Computed values

- BaZnInSn in R3m: PET-OMat-S (machine-learned potential) (remark: without LO-TO splitting) ω<sub>max</sub>(Γ) 134 1/cm
- InPdCoSc in F-43m: PBEsol+DMFT maximum dynamically screened moment of a d shell in the paramagnetic state 0.895 μB, maximum instantaneous local moment of a d shell 1.591 μB, effective mass enhancement 2.548
- ordered Mg<sub>0.75</sub>Hg<sub>0.25</sub>O in C2/m: r²SCAN average Hg-site bond length (6 nearest neighbors) 2.368 Å
- CdBe4S2Se3 in Imm2: HSE06 calculated E<sub>g</sub> (direct) 3.129 eV